Ir(111) on PtCoO2(01−12) (delafossite structure) by r2SCAN+rVV10 -> work of separation (WoS) 2.36 J/m^2, work of adhesion (capped at twice the metal surface energy) 2.36 J/m^2, equilibrium contact angle 101 °, film–substrate separation 1.99 angstrom
Pb(111) on C-terminated WC(0001) by r2SCAN+rVV10 -> work of separation (WoS) 2.21 J/m^2, work of adhesion (capped at twice the metal surface energy) 0.93 J/m^2, equilibrium contact angle 0 °, film–substrate separation 1.87 angstrom
B3 AlSb(110) on a tetragonal PdS(100) substrate by r2SCAN+rVV10 -> work of interfacial separation 1.59 J/m^2, minimum interfacial distance 2.26 angstrom, interface dipole -0.69 eV
La<sub>x</sub>Y<sub>1−x</sub>ScO<sub>3</sub> (x = 0.5)/KTaO<sub>3</sub> interface, (001) orientation, at the in-plane lattice constant of La<sub>0.5</sub>Y<sub>0.5</sub>ScO<sub>3</sub> by a dielectric-dependent hybrid + spin-orbit coupling (remark: this method failed a lab check: barrier for electrons) -> conduction band lineup (KTaO<sub>3</sub> measured from La<sub>0.5</sub>Y<sub>0.5</sub>ScO<sub>3</sub>) -2.573 eV
interstitial chlorine at the interface of Si<sub>0.75</sub>Ge<sub>0.25</sub> grown on (110)-oriented silicon, 1.19×10¹⁴ per cm² by HSE06 (remark: the alloy is an ordered stand-in) -> E<sub>rel</sub> of an interstitial in bulk Si vs. the main interface site 0.11 eV, energy of an interstitial at the interface relative to the main interface site 0.00 eV, energy of an interstitial in Si<sub>0.75</sub>Ge<sub>0.25</sub> away from the interface, relative to the main interface site 0.03 eV
β-Zr<sub>2</sub>N<sub>2</sub>S(10-10) covered by hexagonal ZnS(10-10) [4H polytype] by r2SCAN+rVV10 with HSE06 band edges -> valence band lineup (ZnS measured from Zr<sub>2</sub>N<sub>2</sub>S) -0.58 eV, conduction band lineup (ZnS measured from Zr<sub>2</sub>N<sub>2</sub>S) 1.43 eV
P4mm BaTiO3(110) on R-3m Bi2Se3(0001) by r2SCAN+rVV10 -> work of interfacial separation 0.30 J/m^2, minimum interfacial distance 2.76 angstrom, interface dipole -0.09 eV
bilayer PtTe by r2SCAN+rVV10 -> layer-breathing force constant per unit area (K<sub>z</sub>) 107.5 GPa/nm, interfacial shear stiffness 42.8 GPa/nm, vertical gap between the layers' outermost atomic centres 2.743 angstrom
Mg0.1875Zn0.8125O/ZnO on ZnO(0001) by HSE06 + spin-orbit coupling -> conduction band lineup (ZnO measured from Mg<sub>0.1875</sub>Zn<sub>0.8125</sub>O) -0.268 eV, calculated E<sub>g</sub>(Mg<sub>0.1875</sub>Zn<sub>0.8125</sub>O) 2.857 eV, calculated E<sub>g</sub>(ZnO) 2.472 eV
cubic ScAl<sub>3</sub>(110) on a rhombohedral CuRhO<sub>2</sub>(01-12) substrate by r2SCAN+rVV10 -> minimum interfacial distance 1.95 angstrom, interface dipole -1.08 eV
Pnma TaVO5(010) on R3m InSe(0001) by r2SCAN+rVV10 -> work of interfacial separation 0.18 J/m^2, minimum interfacial distance 3.10 angstrom, interface dipole 0.51 eV
a-SiO<sub>2</sub>–Nb<sub>3</sub>Ta interface by r2SCAN with HSE06 band edges (remark: a learned potential made the glass; doubtful) -> Schottky barrier Φ<sub>p</sub> 5.338 eV
Cu(111)/ML ZrS<sub>2</sub> junction by r2SCAN+rVV10 with HSE06 band edges (remark: this method failed a lab check: a barrier's change between two contacts, against spectra) -> Schottky barrier Φ<sub>n</sub> 0.32 eV, Schottky barrier Φ<sub>p</sub> 1.666 eV
a-Al<sub>2</sub>O<sub>3</sub>–crystalline NbTaN<sub>2</sub> interface by r²SCAN (remark: a learned potential made the glass) -> Φ<sub>m</sub> of the separated electrode 4.888 eV, unrelaxed interfacial separation energy per unit area 1.042 J/m^2
P6422 TaSi2(10-10) on R-3m NaInS2(10-14) by r2SCAN+rVV10 (remark: this method failed a lab check: work of separation) -> work of interfacial separation 1.51 J/m^2
Au(111)/ML PdSe<sub>2</sub> junction by r2SCAN+rVV10 with HSE06 band edges (remark: this method failed a lab check: a barrier's change between two contacts, against spectra) -> Schottky barrier Φ<sub>n</sub> 0.869 eV, Schottky barrier Φ<sub>p</sub> 1.376 eV
P41212 Ti5Si4(001) on Fm-3m MgO(100) by r2SCAN+rVV10 (remark: this method failed a lab check: work of separation) -> work of interfacial separation 1.32 J/m^2
W in place of Ti at the interface of TiSi(001) on Si(111), 0.49×10¹⁴ per cm² by r²SCAN (remark: the contact is strongly strained; an idealized interface; this method failed its lab check) -> ΔE<sub>seg</sub> (TiSi bulk → interface) -0.20 eV
Ta2Si on 3C-SiC(110) by r2SCAN with HSE06 band edges (remark: this method failed its lab check) -> Schottky barrier Φ<sub>n</sub> 0.54 eV, Schottky barrier Φ<sub>p</sub> 1.68 eV
monolayer WSi2N4 on Nb(110) by r2SCAN+rVV10 -> contact work function 4.651 eV
substitutional Se on Ge or Si sites at the Ge/Si(001) interface, 1.69×10¹⁴ per cm² by r²SCAN -> relative energy E<sub>rel</sub> on an interior Ge lattice site (main interface site taken as zero) 0.14 eV
TiO<sub>2</sub>(101) (I4<sub>1</sub>/amd) covered by monoclinic ZrS<sub>3</sub>(001) by r2SCAN+rVV10 with HSE06 band edges -> valence band lineup (ZrS<sub>3</sub> measured from TiO<sub>2</sub>) 1.45 eV, conduction band lineup (ZrS<sub>3</sub> measured from TiO<sub>2</sub>) -0.18 eV
body-centered cubic K(110) on a trigonal Ge<sub>2</sub>As<sub>2</sub>Te<sub>5</sub>(0001) substrate by r2SCAN+rVV10 -> minimum interfacial distance 3.36 angstrom, interface dipole -1.70 eV
CrB deposited on O-terminated diamond(110) by r2SCAN with HSE06 band edges (remark: this method failed its lab check) -> Schottky barrier Φ<sub>n</sub> 1.95 eV, Schottky barrier Φ<sub>p</sub> 3.35 eV